First-principles data

Formula  Case  Method  Remark  Result
bare MgO(100)  C atom (bonded to 2 H, N and C; one of 4 alike) of intact adsorbed Hf(NEtMe)4, coverage 0.71 per nm²  r2SCAN+rVV10  -  shortest C–H bond 1.09 angstrom; longest C–H bond length 1.10 angstrom; carbon–nitrogen bond length 1.47 angstrom; bond length d(C-C) 1.53 angstrom; height above the topmost non-hydrogen atom of the adsorbate-free surface 3.4 angstrom
W(110) (clean surface)  C atom (in CH3; bonded to 3 H, and to 3 W of the surface; one of 3 alike) of the adsorbed product of the step AlMe* → Al* + Me* (earlier: AlMe3 monomer dissociates at its bond to Me, then the fragment gives Me to the face), coverage 0.88 per nm²  r2SCAN+rVV10  the product may have lower forms  shortest C–H bond 1.11 angstrom; longest C–H bond length 1.12 angstrom; length of the shortest bond from carbon to surface tungsten 2.28 angstrom; largest C(adsorbate)–W(surface) bond distance 2.44 angstrom; height above the topmost non-hydrogen atom of the adsorbate-free surface 1.7 angstrom
Si₀.₅Ge₀.₅(100)-(2×1) slab whose dimer atoms each carry one H  C atom (in C4H12NSi; bonded to 2 H, N and C; one of 2 alike) of the adsorbed product of the step Si-H* + SiH2(NEt2)2 → Si-SiH2(NEt2)* + HNEt2, coverage 0.82 per nm²  r2SCAN+rVV10  one random arrangement of the alloy; the product may have lower forms  shortest C–H bond 1.09 angstrom; longest C–H bond length 1.10 angstrom; carbon–nitrogen bond length 1.46 angstrom; bond length d(C-C) 1.53 angstrom; height above the topmost non-hydrogen atom of the adsorbate-free surface 4.2 angstrom
bare α-Al2O3(0001)  C atom (bonded to 3 H and C; C-C 1.54 Å) of intact adsorbed Ta(NtBu)(NEt2)3, coverage 0.73 per nm²  r2SCAN+rVV10  partly dissociated, with a bond stretched by over 18%  shortest C–H bond 1.09 angstrom; longest C–H bond length 1.11 angstrom; height above the topmost non-hydrogen atom of the adsorbate-free surface 2.6 angstrom
F-covered Si(100)-p(2×1) with all dimers doubly occupied (one F per dimer Si)  C atom (in C2H5O; bonded to 2 H, O and C) of reacted Si(OEt)4 (split into C6H15FO3Si (with F from the slab, with no bond to the surface) and C2H5O (on Si)), coverage 0.85 per nm²  r2SCAN+rVV10  other products may be lower  shortest C–H bond 1.09 angstrom; longest C–H bond length 1.10 angstrom; carbon–oxygen bond length 1.44 angstrom; bond length d(C-C) 1.51 angstrom; height above the topmost non-hydrogen atom of the adsorbate-free surface 1.0 angstrom
Pt(111) (clean surface)  C atom (bonded to 3 H and N; one of 6 alike) of intact adsorbed HfCp(NMe2)3, coverage 0.94 per nm²  r2SCAN+rVV10  -  shortest C–H bond 1.09 angstrom; longest C–H bond length 1.11 angstrom; carbon–nitrogen bond length 1.47 angstrom; height above the topmost non-hydrogen atom of the adsorbate-free surface 2.8 angstrom